{"compound": "silicon (100)-(2×1) with a single hydrogen on each dimer atom", "system": "etch step (*Si)2(*SiH)GeF + HF(g) → (*Si)2GeF2 + *SiH2 (HF breaking the Ge-Si dimer bond; Ge in place of the reacting Si atom), 1.18 nm² surface cell", "method": "r²SCAN+rVV10", "zero-point correction to the activation barrier from the adsorbed state [eV]": -0.11, "ZPE correction to the transition-state energy (vs. separated reactants) [eV]": -0.03, "ZPE correction to E_ads before reaction [eV]": 0.08, "change in zero-point energy from the separated reactants to the product [eV]": 0.02}
{"compound": "α-cristobalite SiO2(101) surface with 4.9 single silanols/nm²", "system": "etch step (*O)SiF3 + H2S(g) → *OH + SiF3(SH)(g) (H2S breaking the last Si-O back bond; once the site has reacted with 2 HF), 1.63 nm² surface cell", "method": "r²SCAN+rVV10", "ZPE correction to the activation energy from the adsorbed state [eV]": -0.06, "zero-point energy correction to the TS energy with respect to the isolated reactants [eV]": 0.01, "ΔE_ZPE of adsorption into the pre-reaction state [eV]": 0.07, "ZPE(separated products) − ZPE(separated reactants) [eV]": 0.10}